Compound & Space group & Theory & Net magnetic moment [μB per atom] \\
\hline
FeNi2Ir & P4/mmm & GGA-PBE & 1.18 \\